Computed values

We ran PBE+D3(BJ) on an AgPAsI(110) slab (Pmm2) (8.2 Å slab) (remark: doubtful) and found that its density of states within about 0.2 eV of the Fermi energy is 0.164 states/eV per atom.